crystal; symmetry; case; method; result
trigonal GST124; -; 2D form, 1 layer; DFT-LDA; CBM depth below vacuum 3.59 eV
Al2PAs; P3m1; neutral As vacancy, 36-atom cell; GGA-PBEsol; "average outward movement of the atoms coordinating the defect site -0.165 Å; maximum change in position of a host atom 0.480 Å"